Computed values

HSE06 on r2SCAN geometries run on low-density a-InGaZnO4 (ρ = 5.24 g/cm³), O atom (bonded to 2 In and 2 Zn at 1.94 to 2.43 Å), no defects, quench #7 (remark: such values missed their lab check; a learned potential made the glass) finished: nuclear quadrupole coupling constant C_Q of ¹⁷O = 2.39 MHz
transition-state theory on optB88-vdW//r2SCAN+rVV10 run on amorphous SiO2 with 4.1 OH/nm², reaction O-H* + HfI4 → O-HfI3* + HI at a full inhibitor layer of (dimethylamino)trimethylsilane (bound by SiMe3(NMe2) + H* → SiC3H9* + C2H7N; 2.8 per nm²), less one molecule per cell,, 10 Pa gas pressure, 1.45 nm² cell (remark: not checked against measurements; one patch of a glass that a learned potential made; the slab has a lower form; with estimated vibrations) finished: Arrhenius activation energy at 250 °C, relative to the adsorbed state = 0.62 eV, lg(k/s⁻¹) for the reaction starting from the adsorbed state, 250 °C = 7.2, decadic logarithm of the reverse reaction rate constant, k in s⁻¹, at 250 °C = 8.6, Arrhenius activation energy for desorption of the gaseous product at 250 °C = 0.32 eV, common logarithm of k_des in s⁻¹ for the volatile product at 250 °C = 12.1, log10 of the reactive sticking coefficient at 250 °C = -2.8